Calculated properties

DFT (r2SCAN) predicts that monoclinic B2BaF8 (001) (space group C2/m, #12) (terminated by 2 F over B, from the bulk band edges) has an electron affinity χ of 1.16 eV.